Crystal	Case	Theory	Remark	IP [eV]
PtSSe	two-dimensional structure	RPBE	doubtful	6.35
TlGaSSe	two-dimensional structure	PBEsol	doubtful	5.07
MoSe2	sheet, +2% uniaxial strain in its plane, at right angles to a shortest lattice vector, other dimensions held	PBE	-	5.38
gallium(II) telluride	two-dimensional structure, +0.75% uniaxial strain along a shortest lattice vector	rSCAN	-	5.59